Computed values

1. Al9Zn2Sr3 (Immm, no. 71): r2SCAN meta-GGA L* value 83, CIELAB a* 1, color parameter b* -1, chroma C* 1
2. Au2NiCa8 (C2/m, no. 12): r2SCAN meta-GGA L* value 85, CIELAB a* -1, color parameter b* 2, chroma C* 2
3. Nb6O13 (C2/m, no. 12): r2SCAN meta-GGA L* value 51, CIELAB a* 14, color parameter b* 16, chroma C* 21
4. RhZr (Pnma, no. 62): r2SCAN meta-GGA L* value 76, CIELAB a* 0.00, color parameter b* 0.00, chroma C* 0.00
5. Sc3PtC4 (Immm): r2SCAN meta-GGA L* value 71, CIELAB a* -4, color parameter b* 5, chroma C* 6
6. Mo2TaTi6 (C2/m, no. 12): r2SCAN meta-GGA L* value 78, CIELAB a* 1, color parameter b* 3, chroma C* 3
7. B2 europium(II) selenide: r²SCAN+rVV10 L* value 57, CIELAB a* -4, color parameter b* -6, chroma C* 8
8. CrB-type manganese monoboride: r2SCAN meta-GGA L* value 77, CIELAB a* -2, color parameter b* 3, chroma C* 4
9. SnIn4La5 (P4/mmm, no. 123): r2SCAN meta-GGA L* value 82, CIELAB a* -2, color parameter b* 2, chroma C* 3
10. Co2YSiC (Cmcm, no. 63): r2SCAN meta-GGA L* value 76, CIELAB a* 2, color parameter b* 3, chroma C* 3
11. Ba2RhPd3In4 (P-4m2): r2SCAN meta-GGA L* value 82, CIELAB a* -1, color parameter b* 10, chroma C* 10
12. Ag2LaSrGe2 (P-3m1, no. 164): r2SCAN meta-GGA L* value 75, CIELAB a* 2, color parameter b* 12, chroma C* 12
13. LaNb4O6 (P4/mmm): r2SCAN meta-GGA L* value 72, CIELAB a* 1, color parameter b* 11, chroma C* 11
14. RuCoCaP2 (I-4m2, no. 119): r2SCAN meta-GGA L* value 75, CIELAB a* -3, color parameter b* 3, chroma C* 4
15. Zn10AgCa (Pmmm, no. 47): r2SCAN meta-GGA L* value 86, CIELAB a* 0.00, color parameter b* 0.00, chroma C* 1
16. Zn2Rh4CoGe (P4/mmm, no. 123): r2SCAN meta-GGA L* value 79, CIELAB a* 1, color parameter b* 1, chroma C* 2